First-principles data

B3LYP gives Mg2GeSe4 (Pnma, orthorhombic) a formation energy from the elements of -0.99 eV per atom. r2SCAN+rVV10 predicts that LiSrAlF6 (P-31c, trigonal) has a formation energy from the elements of -3.90 eV per atom.